DFT results

At the r²SCAN level, Ba₂Sr₄N₃H₃ (C2/m) ((010) in-plane biaxial strain of +0.5%) shows a cell volume per atom of 20.8 Å3/atom.